Simulation summary

TiZrHfSe6 (space group P312, trigonal) | BEEF-vdW | Voigt–Reuss–Hill shear modulus 14.03 GPa | E_VRH 34.27 GPa | elastic stiffness constant C11 96.98 GPa | elastic stiffness constant C12 19.97 GPa | elastic stiffness constant C13 2.93 GPa
InAgZr2 (space group Pmmm, orthorhombic) | PET-OMAD-S (machine-learned potential) | Voigt–Reuss–Hill shear modulus 36.23 GPa | E_VRH 96.89 GPa | VRH Poisson's ratio 0.337 | longitudinal wave speed c_L in a polycrystal 4.199 km s⁻¹ | transverse elastic wave velocity in the polycrystal 2.082 km s⁻¹ | Debye temperature from elastic wave velocities 255.8 K
SnZrS3Se (space group C2/m, monoclinic) | GGA-PBEsol | Voigt–Reuss–Hill shear modulus 21.75 GPa | E_VRH 54.52 GPa | VRH Poisson's ratio 0.253 | longitudinal wave speed c_L in a polycrystal 3.828 km s⁻¹ | transverse elastic wave velocity in the polycrystal 2.201 km s⁻¹ | Debye temperature from elastic wave velocities 253.2 K
NaCaCdInBr6 (space group R3) | MACE-MPA-0 (machine-learned potential) | Voigt–Reuss–Hill shear modulus 7.49 GPa | E_VRH 20.07 GPa | elastic stiffness constant C11 31.88 GPa | elastic stiffness constant C12 17.85 GPa | elastic stiffness constant C13 15.62 GPa | elastic stiffness constant C33 27.41 GPa